r2SCAN meta-GGA gives a Zn atom (with a share of the trapped electrons; neighbours O at 1.89, 1.94 and 2.07 Å; nearest metal In at 2.50 Å; 3.5 Å from the defect) at interstitial H (charge -1; as a hydroxyl; nearest metals Ga at 2.5 Å, Zn at 2.6 Å, Ga at 2.6 Å, In at 2.8 Å and Ga at 3.0 Å) in a-InGaZnO4 (cooling rate 270 K/ps) (remark: such values missed their lab check; a learned potential made the glass; metals trap two of the electrons, and in HSE06 such forms are almost never as stable as charge +1; includes a lasting rearrangement of the glass) a ⁶⁷Zn quadrupolar coupling constant C_Q of 21.9 MHz and an electric-field-gradient (EFG) asymmetry η of 0.21.
transition-state theory on ωB97M-V//r2SCAN+rVV10 gives the reaction Hf-O-H* + Ti(OMe)4 → Hf-O-Ti(OMe)3* + MeOH (next cycle's ligand exchange; following O-H* + HfCl4 → O-HfCl3* + HCl and then O-HfCl3* + H2O → O-HfCl2(OH)* + HCl and then O-HfCl2(OH)* + H2O → O-HfCl(OH)2* + HCl and then O-HfCl(OH)2* + H2O → O-Hf(OH)3* + HCl; the grafted Hf is bonded to one O and one OH of the surface) on α-cristobalite SiO2(101) with 4.9 single silanols per nm² (1.63 nm² cell) (remark: r2SCAN+rVV10 missed its lab check on barriers; the products lie above the transition state) a log10 k_ads→TS (k in s⁻¹) at 100 °C of 1.1, a log10 k_ads→TS (k in s⁻¹) at 200 °C of 3.5, a log10 k_ads→TS (k in s⁻¹) at 300 °C of 5.1 and a log10 k_ads→TS (k in s⁻¹) at 400 °C of 6.2.